- CdK2GeO4 in I-4: vdW-DF-C09 calculated band gap 2.32 eV
- SnIn2Sr3Ge in Imm2: r2SCAN calculated band gap 0.00 eV
- Li2TeF6 in P-31m: DD-RSH-CAM calculated band gap 7.76 eV
- Zr2TaC2N in I4/mmm: HSE06 calculated band gap 0.00 eV
- La2Pd2PBiO2 in P4mm, at 2.5 GPa: HSE06 calculated band gap 0.00 eV
- Si5C in I-4m2: SCAN calculated band gap 0.00 eV
- Pt3Ir6ZrHf2 in C2/m, ε_biax = +1.5% in the (001) plane, all other strains zero: HSEsol calculated band gap 0.00 eV
- ordered AlP0.5Sb0.5 in Cm: PBEsol calculated band gap 0.72 eV
- perovskite KZnF3 in Pm-3m, +3% biaxial strain in the (001) plane: GW (G0W0 from r²SCAN) calculated band gap 7.62 eV
- Zn4AuHf in P6/mmm: HSE06 calculated band gap 0.00 eV
- Ba2AsI in R-3m: HSE06 calculated band gap 1.90 eV
- ordered PtSi0.5Ge1.5 in P3m1: HSE06 calculated band gap 0.00 eV
- ordered Al1.5Ga0.5SbBi in Fmm2: HSE06 calculated band gap 0.76 eV
- InFrS2 in C2/c: DD-RSH-CAM calculated band gap 4.42 eV
- calomel (HgCl): M06-SX calculated band gap 4.00 eV; vs experimental value: band gap 3.5 eV
- Sr2SiO4 in I4/mmm: HSE06 calculated band gap 5.81 eV
- zinc-blende BP in F-43m, under uniaxial strain of +2% in the [110] direction: PBE0 calculated band gap 2.44 eV; vs experimental value: unstrained BP (zinc blende, F-43m): band gap 2.0 eV
- In2Mg6O in P4/mmm: HSE06 calculated band gap 0.00 eV
- ordered In0.75Ga0.25As0.25P0.25Sb0.5 in Cm: BEEF-vdW calculated band gap 0.00 eV
- AcCsF4 in P4/mmm: HSEsol calculated band gap 8.01 eV
- CuIrTa in Imm2: SOGGA calculated band gap 0.00 eV
- CuAu3Hf2 in P4mm: r2SCAN calculated band gap 0.00 eV
- In2GaZnAu4La2 in C222: r2SCAN calculated band gap 0.00 eV
- GaAgCaSe2S in P1: PBEsol calculated band gap 1.06 eV
- TiZn in Pmma, on the lattice of TiAl: HSE06 calculated band gap 0.00 eV
- YCuS2 in Cm: MS-PBEl calculated band gap 1.57 eV
- Ta2Ti3Mn in R-3m: AM05 calculated band gap 0.00 eV
- orthorhombic Mo2ZrO8, under uniaxial strain of +2% in the [001] direction: r²SCAN+SOC calculated band gap 3.65 eV
- Ge4P5N3 in R3: SCAN+rVV10 calculated band gap 0.00 eV
- ZnAg3V2 in P4/mmm, in the V2Pt3Zn lattice: v2-sregTM calculated band gap 0.00 eV
- Mg2CuInSe4 in I-42m: HSE06 calculated band gap 1.87 eV
- Zn3CaMgO5 in Imm2: HSE06 calculated band gap 3.10 eV